First-principles data

With optB88-vdW, we obtain for Hf substituting for Y in Mg4LaY in F-43m (site fraction 1/8) a near-Fermi-level density of states (DOS, window half-width ≈ 0.4 eV) of 1.035 states/eV per atom.
Calculations on Se substituting for Br (3-fold site) in Cs3Li2Br5 in Cm (site fraction 1/15) with GGA-PBEsol yield a cell spin magnetic moment of 1 μB and a maximum atom-resolved spin moment of 0.500 μB.
With r²SCAN, we obtain for I substituting for Br (next to 3 Mn) in a sheet of PbMn2Br6 (site fraction 1/18) a length of lattice vector a of 4.020 Å, a lattice parameter b of 21.51 Å, a thickness t measured between outermost atomic centres of 3.483 Å, an average of the 3 shortest interatomic distances from the doping site of 2.902 Å and a relative change in area per atom of 0.841 %.
Calculations on Ag2Cu2In in R-3m with HSE yield a calculated bandgap energy of 0.00 eV.